{"compound": "alpha-Ti", "space_group": "P63/mmc", "system": "+1% uniaxial strain along [0001]", "method": "PBEsol", "average Poisson strain [%]": -0.310}
{"compound": "ordered AlP0.5Sb0.5", "space_group": "P3m1", "system": "under uniaxial strain of -3% in the [11-20] direction", "method": "r2SCAN", "average Poisson strain [%]": 0.673}
{"compound": "HgHfCl6", "space_group": "R-3", "system": "+4.5% uniaxial strain along [0001]", "method": "r2SCAN", "average Poisson strain [%]": -1.424}
{"compound": "Si5C3", "space_group": "I-42m", "system": "under uniaxial strain of +3% in the [001] direction", "method": "r2SCAN", "average Poisson strain [%]": -0.703}
{"compound": "MgRbH2F", "space_group": "P4/mmm", "system": "under uniaxial strain of +2.25% in the [110] direction", "method": "r2SCAN", "average Poisson strain [%]": -0.251}
{"compound": "Hf2CN4", "space_group": "P-3m1", "system": "under uniaxial strain of -2% in the [0001] direction", "method": "HSE06", "average Poisson strain [%]": 0.590}
{"compound": "Sn3Se4Te2", "space_group": "P-3m1", "system": "+0.8% uniaxial strain along [11-20]", "method": "r²SCAN+D3(BJ)", "average Poisson strain [%]": -0.265}
{"compound": "1T-TiTe2", "system": "under uniaxial strain of +0.5% in the [1-100] direction", "method": "r²SCAN+D3(BJ)", "average Poisson strain [%]": -0.132}
{"compound": "ordered Ge0.25Si0.75C", "space_group": "P-4m2", "system": "under uniaxial strain of +1.5% in the [001] direction", "method": "r2SCAN", "average Poisson strain [%]": -0.355}
{"compound": "RaSrSTe", "space_group": "R3m", "system": "+3% uniaxial strain along [0001]", "method": "r2SCAN", "average Poisson strain [%]": -0.897}
{"compound": "ordered Ga0.5Al0.5Te0.125Se0.875", "space_group": "P3m1", "system": "under uniaxial strain of +2% in the [11-20] direction", "method": "r²SCAN+D3(BJ)", "average Poisson strain [%]": -0.471}
{"compound": "Zn2PBr", "space_group": "I-42d", "system": "under uniaxial strain of -0.5% in the [001] direction", "method": "r2SCAN", "average Poisson strain [%]": 0.196}
{"compound": "ordered CdS0.5Se0.25Te0.25", "space_group": "R3m", "system": "under uniaxial strain of +1.5% in the [1-100] direction", "method": "r2SCAN", "average Poisson strain [%]": -0.523}
{"compound": "NiHf6Ge2", "space_group": "P-62m", "system": "under uniaxial strain of -1% in the [0001] direction", "method": "r2SCAN", "average Poisson strain [%]": 0.343}
{"compound": "LuLa3O6", "space_group": "P3m1", "system": "under uniaxial strain of +3.6% in the [0001] direction", "method": "r2SCAN", "average Poisson strain [%]": -0.852}
{"compound": "NiRu5", "space_group": "P-6m2", "system": "under uniaxial strain of +3.6% in the [1-100] direction", "method": "r2SCAN", "average Poisson strain [%]": -0.851}